Al1 N1, pair made of an Al vacancy and a H interstitial, charge +1, spin 3/2, about Cs symmetry, nucleus: Al with 4 N at 1.87 to 1.90 Å, 1.9 Å from the atom with the most spin, mean of 2 alike
functional: HSE
remark: a state with opposed spins is lower; the ground state is unsure; the isotropic part lacks core polarization
aluminum-27 A-tensor principal value closest to zero: -7.70 MHz
intermediate-magnitude principal value of the ²⁷Al hyperfine tensor: -8.91 MHz
principal ²⁷Al hyperfine coupling of largest magnitude: -9.15 MHz

alpha-Al2O3, substitutional Sn impurity at the Al site, charge 0, spin 1/2, about C3 symmetry, nucleus: Al with 6 O at 1.85 to 1.97 Å, 3.67 Å from the atom with the most spin, mean of 3 alike
functional: HSE
remark: this charge is never the stable one; the isotropic part lacks core polarization
aluminum-27 A-tensor principal value closest to zero: 2.63 MHz
intermediate-magnitude principal value of the ²⁷Al hyperfine tensor: 2.97 MHz
principal ²⁷Al hyperfine coupling of largest magnitude: 3.68 MHz

low quartz (SiO2), pair made of a substitutional Al impurity at the Si site and a Cu interstitial, charge -1, spin 1/2, about C2 symmetry, nucleus: Al with 4 O at 1.69 to 1.75 Å, part of the defect, 2.7 Å from the atom with the most spin
functional: HSE
remark: this charge is never the stable one; the isotropic part lacks core polarization
aluminum-27 A-tensor principal value closest to zero: 2.76 MHz
intermediate-magnitude principal value of the ²⁷Al hyperfine tensor: 2.92 MHz
principal ²⁷Al hyperfine coupling of largest magnitude: 3.58 MHz

Si, pair made of a substitutional Al impurity and a substitutional Au impurity, charge +1, spin 1/2, about Cs symmetry, nucleus: Al with 3 Si at 2.42 to 2.44 Å and 1 Au at 2.56 Å, part of the defect, 3.98 Å from the atom with the most spin
functional: HSE
remark: the isotropic part lacks core polarization
aluminum-27 A-tensor principal value closest to zero: -8.39 MHz
intermediate-magnitude principal value of the ²⁷Al hyperfine tensor: -12.7 MHz
principal ²⁷Al hyperfine coupling of largest magnitude: -14.3 MHz